DFT results

We ran DFT-r2SCAN on the (100) surface of NbWMo2 (Immm) (7.9 Å film) and found that its workfunction is 3.99 eV.
We ran DFT-r2SCAN on the (110) surface of CaPtZn3 (Cmcm) (15.4 Å film) and found that its workfunction is 3.94 eV.
We ran DFT-r2SCAN on the (010) surface of LaRuSi2 (P21/m) (6.1 Å film) and found that its workfunction is 3.70 eV.
We ran DFT-HSE06 on the (100) surface of Ca₃Zn (Pnma, No. 62) (film thickness 11.8 Å) and found that its workfunction is 2.78 eV.